When an ordered monolayer of the silanetriol C11H26O3Si (O-H* + R-Si(OH)3 → O-Si(OH)2R* + H2O, R = undecyl) on 4H-polytype SiC(0001) with every topmost Si atom bearing one OH is calculated with optB88-vdW on rev-vdW-DF2 geometries (remark: this kind of calculation missed its lab check; on the hexagonally stacked one of this polytype's two terraces; the silanes aren't cross-linked), the SAM packing density with the lowest energy per adsorbate (3.49 vs 4.07 vs 4.88) is 4.07 molecules/nm².